Computed values

When Y on the Hf sublattice paired with a missing O atom at the 180° ferroelectric domain wall on (010) in polar orthorhombic (Pca2₁) HfO2 (with the tetragonal pattern kept and the polar layers in register, charge +1, defect at (0, 0, 0) and (-0.25, -0.25, -0.25) of the non-polar parent's cell, 3-fold O site, one defect per 53 Å² of wall) is calculated with r2SCAN+rVV10 (remark: the defect changes its form as the wall passes), the shortest yttrium bond in the energetically preferred domain is 2.11 Å and the net atomic charge of Y from Bader analysis, preferred domain is 2.22 e.